Computed values

1. a free-standing (111) film of 5 cation layers cut from monoclinic (P21/c) HfO2, with 1 × (O replaced by 2 Cl) on each face per 49 Å² cell: r2SCAN+rVV10 (remark: not checked against measurements; the k-mesh can miss a band edge) electron affinity measured from the bulk E_C to the mean of the two surface vacuum levels 3.80 eV
2. a free-standing (111) film of 5 cation layers cut from cubic P-43m ZrO2, at +1.5% biaxial strain, bare, held to its symmetry: one-shot HSE06 on r2SCAN+rVV10 orbitals and geometries (remark: not checked against measurements; keeps its phase only while its symmetry is held; the k-mesh can miss a band edge) bulk-based electron affinity of the surface with the higher vacuum level 2.45 eV, EA (bulk band edge, lower-vacuum-level surface) 2.36 eV
3. a free-standing (111) film of 3 cation layers cut from polar orthorhombic (Pca21) Hf0.5Zr0.5O2, polar axis c, Hf and Zr in alternate planes, with 1 × (OH⁻ added on the positive face and H⁺ added on the negative face) per 45 Å² cell: HSE06 on r2SCAN+rVV10 geometries (remark: not checked against measurements; sensitive to the arrangement of H; the k-mesh can miss a band edge) electron affinity (EA) based on the bulk conduction band edge, on the face with positive polarisation charge 2.01 eV, bulk-referenced electron affinity (negative polarization face) 1.56 eV